Calculated properties

| compound | space group | theory | remark | formation energy referenced to the I-42d phases of CuGaTe₂ and CuGaS₂ [meV per atom] |
|---|---|---|---|---|
| Cu2Ga2TeS3 | C2 | WC | doubtful: it includes the strain energy of another functional's geometry | 32.99 |